{"formula": "unsupported 6-cation-layer (001) slab cleaved from ferroelectric o-Hf0.5Zr0.5O2 (Pca21)", "case": "polar axis c, Hf and Zr in alternate planes, 1×2 cell, with 2 × (OH⁻ added on the positive face and H⁺ added on the negative face), doped with 1 Ba for Hf and 1 O vacancy per 53 Å² cell, dopants in the outermost cation layer at the polarization's negative face", "xc": "LDA on r2SCAN+rVV10 geometries", "remark": "the same calculation in r2SCAN+rVV10 missed its lab check; includes a rearrangement of a face with the dopants in the middle", "ΔE(Ba, middle → segregated site), negative if favorable [eV per Ba]": -2.485}
{"formula": "unsupported 6-cation-layer (100) slab cleaved from ferroelectric o-ZrO2 (Pca21)", "case": "polar axis c, 1×2 cell, bare, doped with 1 Ba for Zr and 1 O vacancy per 51 Å² cell, dopants in the outermost cation layer", "xc": "LDA on r2SCAN+rVV10 geometries", "remark": "the same calculation in r2SCAN+rVV10 missed its lab check; the doped film is only metastable", "ΔE(Ba, middle → segregated site), negative if favorable [eV per Ba]": -2.693}
{"formula": "unsupported ultrathin film of rutile-phase TiO2 (P42/mnm) consisting of 6 cation planes parallel to (110)", "case": "2×1 cell, bare, doped with 1 Ba for Ti and 1 O vacancy per 38 Å² cell, dopants in the outermost cation layer", "xc": "r2SCAN on r2SCAN+rVV10 geometries", "remark": "the same calculation in r2SCAN+rVV10 missed its lab check", "ΔE(Ba, middle → segregated site), negative if favorable [eV per Ba]": -1.465}
{"formula": "slab model of the monoclinic HfO2 (001) surface (P21/c, free-standing, 6 cation layers)", "case": "2×1 cell, bare, doped with 1 Ba for Hf and 1 O vacancy per 53 Å² cell, dopants in the outermost cation layer", "xc": "r2SCAN+rVV10", "remark": "this method missed its lab check; includes a lasting rearrangement of the host", "ΔE(Ba, middle → segregated site), negative if favorable [eV per Ba]": -4.175}